{"compound": "cubic ordered Ga0.25Al0.75P", "space_group": "P-43m, no. 215", "system": "point defect Nb_Al, alloy with ordered site occupancies", "method": "DFT-r2SCAN", "QTAIM charge of the Nb atom with the defect in the +2 charge state [e]": 1.62, "QTAIM charge of the Nb atom with the defect in the +1 charge state [e]": 1.51, "QTAIM charge of the Nb atom with the defect in the 0 charge state [e]": 1.34}